Computed values

DD-PBE0 on HSE06 geometries predicts that a defect pair of a N-for-O substitution and an Al-for-Zr substitution in monoclinic zirconium dioxide (P2₁/c) (charge -1, spin 1/2, on the O site with 3 Zr at a mean 2.09 Å, about C1 symmetry, nucleus: Zr with 6 O at 2.05 to 2.31 Å and 1 N at 2.22 Å, 2.22 Å from the atom with the most spin) (remark: this charge is never the stable one; the isotropic part lacks core polarization) has a ⁹¹Zr anisotropic hyperfine coupling constant b (A∥ = a + 2b) of -0.59 MHz.
HISS gives a Ni-for-Ti substitution in rutile (titanium dioxide) (spin magnetic moments of 1 and 2 μB in charge states -1 and -2, respectively) (remark: depends on the cell's size; such barriers missed their lab check, and real ones can be far lower) a classical barrier for electron capture at charge state -1 (configuration-coordinate diagram) of 0.51 eV and an electron capture barrier from Marcus theory (initial charge state -1) of 0.62 eV.
r²SCAN gives a Ga atom (bonded to 4 O; 2.33 Å from the defect) at interstitial H (charge +1; as a hydroxyl; nearest metals Ga at 2.3 Å, Ga at 2.5 Å, Ga at 2.6 Å, Ga at 2.7 Å and Ga at 2.9 Å) in amorphous In-Ga oxide (In:Ga = 1:5) (remark: not checked against measurements; a learned potential made the glass; without the cell's charged background, about 0.2 eV higher per unit of positive charge; with the core hole its sign may differ) an initial-state ΔBE(Ga 1s) vs. the Ga mean in the defect-free film of 0.30 eV and a defect-induced initial-state shift in the Ga 1s binding energy of the same atom of 0.28 eV.
LDA + Kubo-Greenwood on PBEsol geometries gives randomly placed Si atoms on Al sites in NiAl (Pm-3m) (11.8 per 100 lattice sites, or 24% of the Al sites, atoms at rest, averaged over directions) an electrical resistivity in the T → 0 limit of 7.6 μΩ-cm and a specific residual resistivity of the defects ρ_0/c of 0.64 μΩ cm per % of sites.
LC-ωPBE-D3(BJ)/SMD//B3LYP-D4 predicts that the cleavage of the In–P bond by HF in water for the In(OH)₂(H₂O)-PH₂ cluster model of InP (with 4 extra explicit water molecules and 1 M etchant, route where the new group first attaches to the metal) (remark: this method missed its lab check; the metal has fewer neighbors than in many solids, so may react far more easily than its film; the metal may hold too few waters; ωB97M-V's barriers on metals are below measured ones) has a Δ‡G at 25 °C (greatest increase from the reactants or any preceding local minimum, counting those off the path) of 65.6 kJ/mol and a common logarithm of the transition-state theory (TST) rate per bond per second in 1 molar etchant at 25 °C of 1.3.
PBEsol on HSE06 geometries gives a Ni-for-Si substitution in zinc-blende silicon carbide (3C polytype, charge +1, spin 1/2, about C3v symmetry, nucleus: C with 3 Si at 1.88 Å and 1 Ni at 1.93 Å, 1.93 Å from the atom with the most spin) an A_iso(¹³C) of 38.8 MHz, a ¹³C anisotropic hyperfine parameter b (A∥ = a + 2b) of 23.1 MHz and a site spin magnetisation (Voronoi-cell integration) of 0.238 electrons.
HSE predicts that B on C's site next to Ge on C's site in C (Fd-3m) (in its lowest form at each charge) has a charge-state transition level (+/0) referenced to the VBM of 0.48 eV, a ∂(ε(+1/0) − E_VBM)/∂P of 2 meV/GPa and a pressure coefficient of the depth of the (+1/0) charge transition level below the conduction band edge of 3 meV/GPa.
RPBE on r2SCAN geometries predicts that a Pt-for-W substitution in ditungsten carbide (W₂C) (P3̄1m) (rich limits from the elemental reference phases or the onset of spontaneous vacancy formation, neglecting secondary compound phases) (remark: not checked against measurements) has a solution energy of Pt under W-rich conditions, relative to bulk Pt of 1.31 eV and a solution energy of Pt under C-rich conditions, relative to bulk Pt of 1.26 eV.
r²SCAN predicts that Cl_O in amorphous In-Ga-Zn-O (In:Ga:Zn = 1:4:1) (E_F = E_CBM, μ referenced to ½Cl₂ and ½O₂) (remark: a learned potential made the glass; not checked against measurements) has a site-to-site standard deviation of the formation energy in charge state +1 of 0.49 eV.
r2SCAN+rVV10 predicts that the band of the bend of CH bonded to two C and Ir (the 2nd highest in wavenumber of 8 such; 2 modes per cell) at the reacting site after the step O-H* + Ir(EtCp)(cod) → O-Ir(cod)* + EtCpH (cod = 1,5-cyclooctadiene) on Q³ α-cristobalite SiO₂(101) surface (4.9 SiOH nm⁻²) (cell area 1.6 nm²) (remark: the product may have lower forms) has a relative contribution of the named vibration to the band of 74 %.
r2SCAN ΔSCF on r2SCAN+rVV10 geometries predicts that a C atom (bonded to O and Mo, and to O of the surface) of intact adsorbed Mo(CO)6 on clean β-Ga₂O₃(010) slab (adsorption density 0.73 nm⁻²) (remark: not checked against measurements; the surface is metastable, as it has a lower form; less sure, as electrons probably drifted into a level that the hole pulls down) has a C 1s CLS relative to the C bonded to O and Mo in gas-phase molybdenum hexacarbonyl of 0.45 eV and a final-state (screening) part of the C 1s shift (relative to C bonded to O and Mo in gaseous hexacarbonylmolybdenum) of -1.44 eV.
r2SCAN on r2SCAN+rVV10 geometries predicts that a C atom (bonded to 3 H and N; one of 8 alike) of intact adsorbed Hf(NMe2)4 on F-terminated amorphous HfO₂ (6.7 F nm⁻²) (adsorption density 0.84 nm⁻²) (remark: one small patch, and a learned potential made the glass; the surface is metastable, as it has a lower form) has an initial-state Bader charge of C (no core hole) of 0.41 e, a Bader charge on core-ionised C, counting the hole's positive charge of -0.73 e, a number of electrons gained by the adsorbate on core-hole formation from Bader analysis, which overestimates the charge transfer of 0.11 and a CLS_max − CLS_min for C 1s over like atoms (initial state) of 0.57 eV.
transition-state theory on RPBE//r2SCAN+rVV10 gives the reaction SiHCl3(g) → SiCl3* + H* (dissociative adsorption) at two top atoms that face each other across a trough (bare Si and bare Si) on otherwise H-covered Si(110) (1.25 nm² cell) (remark: r2SCAN+rVV10 missed its lab check on barriers) a base-10 logarithm of the per-site rate (s⁻¹, per free site) of barrier crossing from the gas at 1 Torr and 400 °C of -3.0, a base-10 logarithm of the per-site rate (s⁻¹, per free site) of barrier crossing from the gas at 1 Torr and 600 °C of -1.8, a base-10 logarithm of the per-site rate (s⁻¹, per free site) of barrier crossing from the gas at 1 Torr and 800 °C of -1.0 and a base-10 logarithm of the per-site rate (s⁻¹, per free site) of barrier crossing from the gas at 1 Torr and 1000 °C of -0.4.
GGA-PBEsol gives the band of the Al-O stretch of OH bonded to Al (mixed with the bend of OH bonded to Al; motion of the slab's own bonds; the higher in wavenumber of 2 such; 2 modes per cell) on AlN(0001) with 0.75 ML OH and 0.25 ML H₂O on the top-layer Al atoms (cell area 1.0 nm²) (remark: not checked against measurements; the slab has an unscreened polarization field; rough, from few k-points) an absolute IR intensity A per cell (E ∥ surface, both directions summed) of 210 km/mol.
r2SCAN molecular dynamics gives one impact of a neutral 25 eV Br atom on rearranged amorphous Si₃N₄ with F and NH (straight down the normal, aimed 1.77 Å off the H atom sitting 0.7 Å above the top and 1.30 Å off the N atom at the top, slab at 0 K, depth measured downward from the host's highest atom, negative above) (remark: one trajectory, not a mean; a learned potential made the glass) a shortest projectile–atom distance in the 1.2 fs snapshot of 3.19 Å, a shortest projectile–atom distance in the 9.2 fs snapshot of 2.68 Å, a shortest projectile–atom distance in the 17.3 fs snapshot of 2.32 Å, a shortest projectile–atom distance in the 25.4 fs snapshot of 1.97 Å, a shortest projectile–atom distance in the 35.1 fs snapshot of 1.91 Å and a shortest projectile–atom distance in the 46 fs snapshot of 1.78 Å.
r2SCAN+rVV10 gives polar Pca2₁ HfO₂ containing Sc on 6.25% of cation sites together with compensating O-site vacancies on 1.56% of O sites (film constrained in plane to the (111) net of the polar phase, biaxially strained by 0%, own lowest-energy orientation, alloy modeled by one Hf₃₀Sc₂O₆₃ SQS) a cell volume divided by the number of cation sites of 33.16 Å3 and a mean in-plane stress (tensile positive) of 0.2 GPa.